First-principles data

| Crystal | System | Method | Remark | Thermochemical threshold energy at 0 K [eV] |
|---|---|---|---|---|
| the gas-phase dissociative ionization e⁻ + Rh(allyl)(CO) → Rh(allyl)⁺ + CO + 2 e⁻ | - | CCSD(T)//ωB97X-D3(BJ) | not checked against measurements | 8.97 |
| electron-attachment-induced cleavage of vapor-phase HOCl into neutral OH and the atomic chlorine anion | - | B2GP-PLYP-D3(BJ)//ωB97X-D3(BJ) | not checked against measurements | -1.31 |
| gas-phase dissociative ionization e⁻ + ScH(OMe)2 → ScH(OMe)⁺ + OCH3 + 2 e⁻ | - | B2GP-PLYP-D3(BJ)//ωB97X-D3(BJ) | not checked against measurements | 11.23 |
| gas-phase dissociative electron attachment e⁻ + ZnEt(OSiH3) → Zn(OSiH3)⁻ + C2H5 | - | ωB97M-V//ωB97X-D3(BJ) | not checked against measurements | 0.90 |
| the gas-phase dissociative electron attachment e⁻ + Te(OH)(OEt) → Te(OEt) + OH⁻ | - | PBE0-D3(BJ)//ωB97X-D3(BJ) | not checked against measurements | 1.19 |
| Al(PH₃)⁺ + Cl + 2e⁻ channel in electron ionization of gaseous AlCl(PH₃) | - | ωB97M-V//ωB97X-D3(BJ) | not checked against measurements | 10.32 |
| the gas-phase dissociative ionization e⁻ + PI3 → PI2 + I⁺ + 2 e⁻ | - | PBE0-D3(BJ)//ωB97X-D3(BJ) | not checked against measurements | 12.25 |
| the gas-phase dissociative electron attachment e⁻ + FeH(CO)2 → Fe(CO)2 + H⁻ | - | PBE0-D3(BJ)//ωB97X-D3(BJ) | not checked against measurements; the double hybrid and the other functionals disagree; a ground state's spin is unsure | 1.81 |
| gas-phase dissociative electron attachment e⁻ + SnCl2(NEtMe) → SnCl(NEtMe)⁻ + Cl | - | B2GP-PLYP-D3(BJ)//ωB97X-D3(BJ) | not checked against measurements | 1.33 |
| gas-phase dissociative electron attachment e⁻ + ScH(NHMe)2 → Sc(NHMe)2⁻ + H | - | CCSD(T)//ωB97X-D3(BJ) | not checked against measurements | 2.38 |
| P(OH)₂⁺ + OH + 2e⁻ channel in electron ionization of gas-phase P(OH)₃ | - | B2GP-PLYP-D3(BJ)//ωB97X-D3(BJ) | not checked against measurements | 11.54 |
| dissociative electron attachment to gas-phase NbF₄ yielding NbF₃⁻ + F | - | CCSD(T)//ωB97X-D3(BJ) | not checked against measurements; a ground state's spin is unsure | 4.57 |
| the gas-phase ion-pair formation e⁻ + MoCl(NMe2) → Mo(NMe2)⁺ + Cl⁻ + e⁻ | - | B2GP-PLYP-D3(BJ)//ωB97X-D3(BJ) | not checked against measurements | 7.29 |
| the gas-phase dissociative ionization e⁻ + RhCp(CNMe) → RhCp⁺ + CNMe + 2 e⁻ | CNMe: methyl isocyanide | PBE0-D3(BJ)//ωB97X-D3(BJ) | not checked against measurements; a ground state's spin is unsure | 8.53 |
| gas-phase dissociative ionization e⁻ + Hdmamp → (CH3)2NCHC(CH3)2OH + H⁺ + 2 e⁻ | parent molecule: 1-dimethylamino-2-methyl-2-propanol | B2GP-PLYP-D3(BJ)//ωB97X-D3(BJ) | this method's mean absolute error is over its lab check's limit | 17.40 |
| Cl atom loss on electron ionization of gaseous Ta(CF₃)Cl₄ leaving a rearranged Ta(CF₃)Cl₃⁺ cation and 2 free electrons | - | ωB97M-V//ωB97X-D3(BJ) | not checked against measurements | 10.42 |
| gas-phase dissociative ionization e⁻ + FeCpH(CO)2 → FeCp(CO)2 + H⁺ + 2 e⁻ | - | ωB97M-V//ωB97X-D3(BJ) | not checked against measurements | 16.06 |
| gas-phase dissociative electron attachment e⁻ + Zn(OEt)2 → Zn(OEt)⁻ + OEt | - | PBE0-D3(BJ)//ωB97X-D3(BJ) | not checked against measurements; a structure keeps a stray imaginary mode | 1.71 |
| gas-phase ion-pair formation e⁻ + InMe(tBu) → In(tBu)⁺ + CH3⁻ + e⁻ | - | r2SCAN-D4//ωB97X-D3(BJ) | not checked against measurements | 7.53 |
| gas-phase dissociative ionization e⁻ + TaF5(py) → TaF5 + pyridine⁺ + 2 e⁻ | py: pyridine | B2GP-PLYP-D3(BJ)//ωB97X-D3(BJ) | not checked against measurements | 10.68 |
| gas-phase dissociative electron attachment e⁻ + SiMe(NMe2)3 → SiMe(NMe2)2⁻ + NMe2 | - | r2SCAN-D4//ωB97X-D3(BJ) | not checked against measurements | 3.01 |
| gas-phase dissociative ionization e⁻ + HfCp(OH)2 → HfCp(OH) + OH⁺ + 2 e⁻ | - | ωB97M-V//ωB97X-D3(BJ) | not checked against measurements; spin-contaminated | 18.42 |
| gas-phase dissociative ionization e⁻ + Rh(MeCp)(C4H6) → Rh(C4H6)⁺ + MeCp + 2 e⁻ | ligand: butadiene | PBE0-D3(BJ)//ωB97X-D3(BJ) | not checked against measurements | 10.48 |
| polar dissociation of an isolated WF₄Cl molecule to WF₄⁺ and Cl⁻ by electron impact | - | ωB97M-V//ωB97X-D3(BJ) | not checked against measurements | 8.65 |